First-principles data

The reaction Zr(NMe2)4 → Zr(NMe2)3* + NMe2* (Zr(NMe2)4 = tetrakis(dimethylamido)zirconium) at a full inhibitor layer of aniline (bound by aniline → C6H6N* + ½ H2; 2.7 per nm²) on bare W(110) (1.48 nm² cell) was studied in r2SCAN+rVV10 (remark: not checked against measurements), where its reaction energy (from the separated reactants to the adsorbed products) equals -0.49 eV.

The reaction Ru(chd)(CO)2* + H2 → Ru(chd)(CO)(H2)* + CO on TiN(111), with a full layer of O in the places of the next N, and H on one O in three, carrying the product of Ru(chd)(CO)3 → Ru(chd)(CO)2* + CO (0.93 nm² cell) was studied in rev-vdW-DF2//r2SCAN+rVV10 (remark: not checked against measurements), where its reaction energy (from the separated reactants to the adsorbed products) equals 1.25 eV, its reaction energy (from the separated reactants to the separated products) equals 1.49 eV and its desorption energy of the gaseous product equals 0.24 eV.

Dicarbonyl(cyclopentadienyl)(ethyl)ruthenium adsorbed on bare cubic TaN(100), distorted (1.54 nm² cell, gas at 10 Pa) was studied in transition-state theory on rev-vdW-DF2//r2SCAN+rVV10 (remark: not checked against measurements; a structure isn't fully relaxed; its electronic state is in doubt; the ideal slab's distortion is peculiar to this cell), where its log10 of the equilibrium fractional coverage by the intact molecule, ignoring reactions (250 °C) equals 0.0.

Within transition-state theory on HSE06-D3(BJ)//r2SCAN+rVV10, tetrakis(dimethylamido)hafnium adsorbed on a full inhibitor layer of bis(dimethylamino)dimethylsilane (bound by SiMe2(NMe2)2 + H* → SiC4H12N* + C2H7N; 2.0 per nm²) on amorphous MoO3 with 4.1 OH per nm² (a model of molybdenum's native oxide) (1.46 nm² cell, gas at 10 Pa) (remark: not checked against measurements; one patch of a glass that a learned potential made; with estimated vibrations) is found to have a log10 of the equilibrium fractional coverage by the intact molecule, ignoring reactions (250 °C) of -5.9.

The reaction O-H* + MoF6 → O-MoF5* + HF on aminated monoclinic HfO2(001), with 3.8 bridging NH2 and 3.8 bridging OH per nm² (1.06 nm² cell) was studied in r2SCAN+rVV10 (remark: this method missed its lab check on barriers; a lower path may exist; includes a surface proton's move; the slab has a lower form), where its activation barrier (from the adsorbed state) equals 0.87 eV.

The reaction O-H* + Mn(iPr-amd)2 → O-Mn(iPr-amd)* + HiPr-amd (Mn(iPr-amd)2 = bis(N,N'-diisopropylacetamidinato)manganese) at a full inhibitor layer of (dimethylamino)trimethylsilane (bound by SiMe3(NMe2) + H* → SiC3H9* + C2H7N; 2.8 per nm²) on amorphous SiO2 with 4.1 OH per nm² (1.45 nm² cell, gas at 10 Pa) was studied in transition-state theory on optB88-vdW//r2SCAN+rVV10 (remark: not checked against measurements; a higher saddle may lie on the way; one patch of a glass that a learned potential made; the slab has a lower form; with estimated vibrations), where its log10 of the net rate per site in s⁻¹, ignoring competing reactions (150 °C) equals -30.2, its log10 of the net rate per site in s⁻¹, ignoring competing reactions (250 °C) equals -25.8 and its log10 of the net rate per site in s⁻¹, ignoring competing reactions (350 °C) equals -22.7.

The reaction Mo(CO)6 → Mo(CO)5* + CO* on Co(0001) at full monolayer H* coverage on fcc sites (0.84 nm² cell) was studied in optB88-vdW//r2SCAN+rVV10 (remark: r2SCAN+rVV10 missed its lab check on barriers), where its activation barrier (from the adsorbed state) equals 1.23 eV and its transition-state energy (relative to the separated reactants) equals 0.71 eV.

The reaction O-H* + MoO2Br2 → O-MoOBr2(OH)* on native-oxide model for ruthenium consisting of a disordered RuO$_2$ layer on Ru(0001) with 3.8 OH per square nanometre (1.57 nm² cell) was studied in r2SCAN+rVV10 (remark: a structure isn't fully relaxed; one patch of a glass that a learned potential made; other bonds change too), where its Bader charge of the reacting H atom at the transition state equals 0.65 e and its Bader charge of the reacting Mo atom at the transition state equals 2.50 e.

The reaction O-H* + HfCp(NMe2)3 → O-Hf(NMe2)3* + CpH (with further changes of bonds; HfCp(NMe2)3 = (cyclopentadienyl)tris(dimethylamido)hafnium) on hydroxylated rutile SnO$_2$(110), with 4.7 terminal OH and 4.7 bridging OH per nm² (1.29 nm² cell) was studied in rev-vdW-DF2//r2SCAN+rVV10 (remark: r2SCAN+rVV10 missed its lab check on barriers; a higher saddle may lie on the way; a lower path may exist; an electron probably moves on adsorption; sensitive to the slab's thickness), where its activation barrier (from the adsorbed state) equals 1.07 eV.

Within HSE06-D3(BJ)//r2SCAN+rVV10, the reaction C5H13O2Si* + H* → C3H8 + C2H6O2Si* at a full inhibitor layer of trimethoxy(propyl)silane (bound by Si(nPr)(OMe)3 + H* → SiC5H13O2* + CH4O; 2.0 per nm²) on a-WO$_3$ with 4.1 OH/nm² (W native oxide model) (1.46 nm² cell) (remark: r2SCAN+rVV10 missed its lab check on layers' densities and losses; a higher saddle may lie on the way; a lower path may exist; one patch of a glass that a learned potential made) is found to have an activation barrier of 2.29 eV.

Within rev-vdW-DF2//r2SCAN+rVV10, the reaction O-H* + Mo(PhEt)2 → O-Mo(PhEt)(PhEt·H)* (Mo(PhEt)2 = bis(ethylbenzene)molybdenum) on β-Si3N4(0001) with 6.0 OH and 6.0 NH per nm² (1.50 nm² cell) (remark: not checked against measurements; the slab has a lower form) is found to have a reaction energy (from the separated reactants to the adsorbed products) of -0.21 eV.

The reaction O-H* + MoO2Cl2 → O-MoO2Cl* + HCl on GaN(0001), with OH on three in four of the top Ga atoms and H2O on the rest (1.05 nm² cell, gas at 10 Pa) was studied in transition-state theory on rev-vdW-DF2//r2SCAN+rVV10 (remark: this method missed its lab check on sticking probabilities; a lower path may exist; includes a rearrangement of the surface; other bonds change too; the polar slab has an unscreened field; the slab has a lower form), where its Arrhenius activation energy of the reaction from the adsorbed state (250 °C) equals 0.90 eV and its log10 of the rate constant of the reaction from the adsorbed state in s⁻¹ (250 °C) equals 4.0.

The initial uptake of tricarbonyl(trimethylenemethane)ruthenium with no inhibitor on bare CoSi2(111), ending in a Si-Co-Si trilayer versus amorphous SiO2 with 4.1 OH per nm² (precursor at 10 Pa) was studied in transition-state theory on rev-vdW-DF2//r2SCAN+rVV10 (no better than guessing on published processes) (remark: this method missed its lab check on sticking probabilities; first steps on ideal surfaces, not a film's selectivity; one patch of a glass that a learned potential made; the reference surface relaxed to a lower form; the slab has a lower form; this approach missed its lab check on selectivity; uptake on CoSi2(111) may be too high), where its log10 of the uptake rate on CoSi2(111) over that on SiO2 (150 °C) equals 8.7.

The reaction Hf(NMe2)4 → C8H23HfN4* + H* (by C-H scission, on the surface's metal atoms; Hf(NMe2)4 = tetrakis(dimethylamido)hafnium) at a full inhibitor layer of aniline (bound by aniline → C6H6N* + ½ H2; 4.0 per nm²), less one molecule per cell, on (0001) face of ruthenium with atomic oxygen adsorbed in one of every four hcp hollows (2×2 periodicity) (1.76 nm² cell) was studied in r2SCAN+rVV10 (remark: not checked against measurements), where its transition-state energy (relative to the separated reactants) equals -0.26 eV, its activation barrier (from the adsorbed state) equals 0.92 eV, its shift of the transition-state energy by the inhibitor (inhibited less uninhibited surface, each at its best site) equals 2.28 eV and its reaction energy (from the separated reactants to the adsorbed products) equals -0.45 eV.

Within transition-state theory on rev-vdW-DF2//r2SCAN+rVV10, the reaction [C5H13O2Si]* + Mo(CO)6 → [C5H13O2Si]Mo(CO)5* + CO at a full inhibitor layer of trimethoxy(propyl)silane (bound by Si(nPr)(OMe)3 → SiC5H13O2* + CH2O* + ½ H2; 2.0 per nm²) on clean (110) facet of Mo (1.54 nm² cell, gas at 10 Pa) (remark: not checked against measurements; with estimated vibrations) is found to have a log10 of the rate constant of desorption of the gaseous product in s⁻¹ (250 °C) of -0.1.

Within HSE06-D3(BJ)//r2SCAN+rVV10, the reaction MoF6 → MoF5* + F* at a full inhibitor layer of ethanol (bound by EtOH + OH* → C2H5O* + H2O; 5.4 per nm²) on a-Al$_2$O$_3$ with a surface OH coverage of 7.2 per nm² (1.11 nm² cell) (remark: not checked against measurements; one patch of a glass that a learned potential made; the slab has a lower form) is found to have a shift of the transition-state energy by the inhibitor (inhibited less uninhibited surface, each at its best site) of 1.64 eV.